Simulation summary

Q: What does TASK on r2SCAN geometries give for Pmc21 MgZnO₂ doped with 1.3×10^21 cm^-3 Sb on Mg sites (6.25% substitution) (ordered alloy, charge-neutral dopants repeated periodically, cell at the pristine-host r2SCAN lattice, dopant site symmetry m (Cs), spin-orbit omitted) (remark: the same calculation in HSE06 missed its lab check; another form is close in energy, and other methods may prefer it)?
A: The computed energy gap change of the dopant-free host with an equal number of excess electrons in a homogeneous neutralizing background is -0.095 eV, the increase in the absorption threshold energy on adding the same number of electrons to the undoped host in jellium is 0.948 eV, the electron optical effective mass (undoped host, same electron concentration, jellium background) is 0.512 m_e and the intraband plasma frequency of the pure host at equal electron doping with a homogeneous neutralizing background is 1.89 eV.